First-principles data

* amorphous indium gallium oxide with an atomic In:Ga ratio of 1:2, O atom (bonded to 1 In and 2 Ga; to 1 In and 3 Ga without the defect; 2.28 Å from the defect) at an O vacancy (charge +2; the missing O was bonded to 3 In and 1 Ga; nearest metals Ga at 2.3 Å, In at 2.3 Å, In at 2.4 Å, In at 2.7 Å and Ga at 2.9 Å): DFT-r2SCAN (remark: such values missed their lab check; a learned potential made the glass) electric quadrupole coupling constant C_Q of the O-17 nucleus 6.48 MHz, η (EFG) 0.58
* an O vacancy with 2 N in place of 2 O beside it near the interface of amorphous HfO2 on amorphous In2O3, 2.4 Å into the amorphous In2O3 from interface 1: TASK (remark: one site in one model; the glass itself may hold the carrier; the defect moves or rebonds away from this site; an unsure charge correction; the same calculation in HSE06 missed its lab check) E(+6/+5) − EV, with EV of amorphous In2O3 0.57 eV
* unpassivated clean InN(10-10) surface, reaction N2H4(g) → NH2* + NH2* (dissociative adsorption; NH2 goes to the N atom and NH2 to the In atom) at two top atoms that face each other across a trough (bare In and bare N), in-plane supercell area 1.61 nm²: transition-state theory on rev-vdW-DF2//r²SCAN+rVV10 (remark: r2SCAN+rVV10 missed its lab check on barriers; a barrierless path may exist) log rate (base 10, s⁻¹ per free site) with the gas at 1 Torr as the initial state, at 550 °C 1.3, log rate (base 10, s⁻¹ per free site) with the gas at 1 Torr as the initial state, at 700 °C 1.5, log10(k/s⁻¹) from the adsorbed state at 400 °C 0.6, log10(k/s⁻¹) from the adsorbed state at 550 °C 3.2, log10(k/s⁻¹) from the adsorbed state at 700 °C 5.0
* ring opening of adsorbed cyclo[CCHCHCHCCHCHCH] to CHCHCCHCHCHCCH* on Rh(100): optB88-vdW//rev-vdW-DF2 (remark: the same calculation in rev-vdW-DF2 missed its lab check) reaction barrier measured from the adsorbed reactant 0.74 eV
* monoclinic HfO2(010) between TiN(001) electrodes with 3.7 more O per nm², added N atom (bonded to 1 Ti at 1.84 Å and 3 Hf at 2.18 to 2.63 Å; 2.1 Å into the monoclinic HfO2(010) from the electrode's outer plane) at N on O's site (2.1 Å into the monoclinic HfO2(010) from the electrode's outer plane) in a stack: PBEsol ΔSCF on r²SCAN geometries (remark: atoms' shifts narrowly missed their lab check; one small model of the interface) N 1s BE (vs. EF, calibrated to one measured line) 396.09 eV, N 1s CLS vs. the average BE in the defect-free electrode interior -1.29 eV, initial-state (IS) core-level shift ΔEIS of N 1s, with the mean binding energy inside the electrode of the defect-free system taken as zero -1.58 eV, final-state contribution to the N 1s core-level shift relative to the mean line inside the electrode without the defect 0.29 eV
* NiCl2(10-14) with one added NiCl2 unit, reaction Ni* + 2 Cl* + 2 H(Me2amd)(g) → Ni(Me2amd)2(g) + 2 HCl(g) (Me2amd = N,N'-dimethylacetamidinate) at the added Ni atom (originally bonded to 4 Cl), 1.44 nm² slab cell: rev-vdW-DF2//r²SCAN+rVV10 (remark: r2SCAN+rVV10 missed its lab check on which materials etch; its electronic state is in doubt) overall reaction energy per removed atom 0.97 eV
* amorphous In-Ga-Zn oxide (In:Ga:Zn = 1:1:4), O atom (bonded to 2 Ga and 2 Zn; 3.69 Å from the defect) at an O vacancy (charge 0; the missing O was bonded to 4 Zn; nearest metals Zn at 1.6 Å, Zn at 1.7 Å, Zn at 1.8 Å, Zn at 1.8 Å and Ga at 3.5 Å): DFT-r2SCAN (remark: not checked against measurements; a learned potential made the glass; with the core hole its sign may differ) O 1s binding energy shift in the initial-state approximation, relative to the O mean in the pristine film -0.12 eV, initial-state O 1s core-level shift (CLS) from the same atom's binding energy in the pristine structure -0.04 eV
* bare tetragonal SrTiO3(001), TiO2-ended, ordered monolayer of the carboxylic acid C9H18O2 (R-COOH → RCOO* + H*, R = octyl, H* on a surface anion), 4.95 molecules per nm², 3 per cell: optB88-vdW on rev-vdW-DF2 geometries (remark: not checked against measurements) monolayer formation energy per molecule from the uncoated substrate and the vapor (negative values favorable) -2.73 eV